* Ga2PSb (R3m), neutral Ga vacancy (next to 1 P and 3 Sb), 32-atom cell, from the pure elements: DFT (PBEsol) (remark: doubtful) energy of formation 1.43 eV
* Zr4CN3 (Pm-3m), neutral C interstitial, 32-atom supercell, referenced to the pure elements: DFT (PBEsol) energy of formation 4.51 eV